{"formula": "cubic SiSr2", "xc": "the study of doping limits (r²SCAN, against HSE06's band edges)", "n-type doping limit below the conduction-band bottom [eV]": -0.94, "p-type doping limit above the valence-band top [eV]": 0.18}
{"formula": "Zn2GeSiAs4", "sg": "I-4", "xc": "DFT (r2SCAN)", "net magnetic moment [μB per atom]": 0.0}